Compound  Symmetry  System  experimental value  Method  Remark  Result
Ba2IrNiO6  Fm-3m  +3% biaxial strain in the (001) plane  -  r2SCAN meta-GGA  -  average volume per atom 13.4 A^3/atom
Al3AsInSb3  #38  -  -  DFT (PBEsol)  -  average volume per atom 28.8 A^3/atom
AsIr2LaSi  #107  -  -  PET-OMAD-S (machine-learned potential)  -  G_Hill 83.76 GPa; VRH Young's modulus 211.6 GPa; elastic stiffness coefficient c11 268.4 GPa; elastic stiffness coefficient c12 112.9 GPa; elastic stiffness coefficient c13 91.86 GPa; elastic stiffness coefficient c33 220.4 GPa
CdHgSe2  #156  on the lattice of HgZnSe2  -  PET-OMAD-S (machine-learned potential)  without LO-TO splitting  maximum zone-center phonon frequency (no LO-TO splitting) 224 1/cm
chalcopyrite ZnGeP2  I-42d  +1.2% biaxial strain in the (001) plane  unstrained ZnGeP2 (chalcopyrite, I-42d): band gap 2.2 eV (0 K, direct)  GW (G0W0@r2SCAN)  -  computed band gap 1.83 eV
Zr4GaN3  Pm-3m  -  -  r2SCAN meta-GGA  -  average volume per atom 14.1 A^3/atom
Cu3Ru  #65  -  -  BEEF-vdW  -  lowest optical phonon frequency at Γ (imaginary shown as negative) 77.89 1/cm
Co5Rh  #123  on the lattice of RhCu5  -  r2SCAN meta-GGA  -  ⟨dNN⟩ 2.521 angstrom; mean distance between the cobalt site and the 12 closest atoms 2.554 angstrom
SrMgCu2  R-3m  -  -  HSE06 hybrid DFT  -  lowest optical phonon frequency at Γ (imaginary shown as negative) 79.17 1/cm
As3PSi2Zn2  #5  +3% biaxial strain in the (001) plane  -  r2SCAN+D4  -  average volume per atom 21.4 A^3/atom
IrMoO6Ru  #156  +1% biaxial strain in the (0001) plane  -  revTPSS  -  electronic DOS in a window of about ±0.2 eV centered on the Fermi energy 0.253 states/eV per atom; spin polarization near the Fermi level 0.38 %; largest single-site spin moment (m_max) 1.650 Bohr magnetons
SZr2  #194  -0.75% uniaxial strain along [0001]  -  HSE06 hybrid DFT  -  computed band gap 0.00 eV
CoIr3Sb4Se4  #146  -  -  BLYP+U  -  average volume per atom 21.6 A^3/atom
HgHfCl6  R-3  +4.5% uniaxial strain along [0001]  -  r2SCAN meta-GGA  -  total energy per atom referenced to zero strain 5.876 meV/atom; uniaxial stress σ (positive in tension) 1.646 GPa
In2MgRh3  #164  -  -  DFT (PBEsol)  -  elastic stiffness coefficient c33 298.7 GPa; elastic stiffness coefficient c44 69.71 GPa; direction-averaged ωp 4.189 eV; ωp (basal plane) 4.613 eV; c-axis unscreened plasma energy 3.175 eV; directionally averaged resistivity–mean free path product 21.95 10⁻¹⁶ Ω m²
Ba3Lu2O6  I4/mmm  -  -  DFT (PBEsol)  -  lowest optical phonon frequency at Γ (imaginary shown as negative) 50.49 1/cm; mean clamped-ion dielectric constant 4.328; n∞ (orientational average) 2.080; ne − no 0.065